Formula & Case & Method & Remark & Ionization energy [eV] \\
\hline
germanium(II) selenide (GeSe) & atomically thin sheet & PBEsol & - & 4.31 \\
ordered Sn$_{0.5}$Ge$_{0.5}$Se$_{0.5}$Te$_{0.5}$ & atomically thin sheet, uniaxial ε = +1.6% along the shortest lattice translation & rSCAN & doubtful & 4.04 \\